DFT results

The (010) face of PdPtSi₂ (Pmc2₁) (12.2 Å film) was studied in GGA-PBE, where its surface formation energy equals 1.87 J m-2.